{"compound": "GaAlAsSb", "space_group": "R3m, #160", "system": "-1% biaxial strain in the (0001) plane", "method": "HSE06@PBE", "calculated band gap [eV]": 0.89}
{"compound": "rubidium hydroxide (RbOH)", "space_group": "Cmcm, #63", "system": "+4.5% shear strain between [010] and [001]", "method": "HSE06@PBE", "calculated lowest direct band-gap energy E_dir [eV]": 4.989}